Task: estimate the PBEsol result for the strontium tin fluoride SrSnF₆ (P312, trigonal).
Answer: volume 17.3 Å³ per atom

Task: estimate the r2SCAN result for ordered Ga₀.₅Al₀.₅As₀.₅Sb₀.₅ (R3m, rhombohedral) (-2% isotropic strain within the (0001) plane).
Answer: energy relative to the unstrained cell 9.182 meV/atom and mean in-plane stress, positive in tension -2.847 GPa

Q: What does r2SCAN give for the scandium gold oxide Sc₂AuO₂ (I4/mmm, tetragonal)?
A: The resistivity times mean free path, ρλ (along c) is 1279 10⁻¹⁶ Ω m².

Task: estimate the LDA result for cotunnite-type stannous chloride.
Answer: lowest optical phonon at the zone centre (negative if imaginary) 27.71 cm⁻¹